Computed values

Zn/Mo-codoped ZrO2 in the antipolar Pbca phase, 3.12 cation% Zn and 3.12 cation% Mo, stress-free, one quasi-random Zr30ZnMoO64 cell by r2SCAN meta-GGA (remark: not checked against measurements) -> computed electronic band gap (counting any defect levels) 2.10 eV